With rev-vdW-DF2, we obtain for a freestanding sheet of rhombohedral indium(II) selenide (3-layer slab) a hole mass (harmonic mean over directions) of 1.452 m_e.

Calculations on a rhombohedral CoCuSb2Ti2(11-20) slab in R3m (film thickness 4.2 Å) with DFT (r2SCAN) yield a work function of 4.34 eV.

With DFT (PBEsol), we obtain for Zn replacing Cu in monoclinic copper diphosphide in P21/c (sublattice concentration 1/8) a lattice constant a of 5.778 Å, a lattice constant b of 4.799 Å, a lattice constant c of 7.420 Å, a mean distance from the doped site to its 5 nearest neighbours of 2.422 Å and a change in volume per atom of 1.097 %.

With r²SCAN+D3(BJ), we obtain for a freestanding sheet of portlandite CaH2O2 (1 ML) an electron affinity of 0.75 eV.

Calculations on rhombohedral AgLiNb2O6 in R3 with DFT (PBE) yield a density of 5.166 g/cm³, a mean distance to the nearest neighbour of 1.975 Å, a lattice constant a of 5.351 Å, a lattice constant c of 15.43 Å, a mean distance from Ag to its 6 nearest neighbours of 2.457 Å and a mean distance from Li to its 6 nearest neighbours of 2.344 Å.

Calculations on hexagonal N2TiZr in P-6m2 with PET-OMat-S (machine-learned potential) yield a volume of 10.9 Å³/atom.

With DFT (PBEsol), we obtain for a hexagonal CuIr(11-20) slab in P-6m2 (film thickness 5.3 Å) a surface energy of 2.59 J/m2.

Calculations on the (110) surface of RbKCl2 in P4/mmm (12.5 Å film) with DFT (PBE) (remark: doubtful: it includes the strain energy of another functional's geometry) yield a surface energy of 0.07 J/m2.

With AM05, we obtain for a neutral vacancy on the S sublattice in trigonal CdPb2S2Se in P-3m1 (pure-element reservoirs, 24-atom supercell) (remark: doubtful: it includes the strain energy of another functional's geometry) a defect formation energy of 2.26 eV.

With TPSS, we obtain for an orthorhombic CCsNS(1 0 0) slab in Pnma (film thickness 8.2 Å) an ionization energy of 5.49 eV.

Calculations on the (100) surface of ThCu2Ge2 in I4/mmm (8.3 Å film) with PET-MAD-S 1.6 (machine-learned potential) yield a surface energy of 1.53 J/m2.

Calculations on rhombohedral cadmium metastannate with DFT (PBEsol) yield a volume of 13.1 Å³/atom.

Calculations on WSSe in P-3m1 with DFT (LDA) (remark: doubtful: it includes the strain energy of another functional's geometry) yield an energy of formation of -0.80 eV/atom.

With DFT (LDA), we obtain for Al replacing Cd in orthorhombic Cd2HgS3 in Imm2 (-0.75% biaxial strain in the (001) plane, 1/10 doping) a calculated widest gap near the Fermi level of 0.413 eV and a calculated gap between filled and empty levels of 0.000 eV.

With DFT (PBE), we obtain for an orthorhombic Fe2PdPt(1 1 0) slab in Pmmm (film thickness 4.3 Å) (remark: doubtful) a spin polarisation near the Fermi level of -55.68 %.

With DFT (PBEsol), we obtain for N replacing O (next to 3 Al and 1 Mg) in cubic Al4MgO8Zn in F-43m (3.12% N doping) a net spin moment of the cell of 0.998 μB.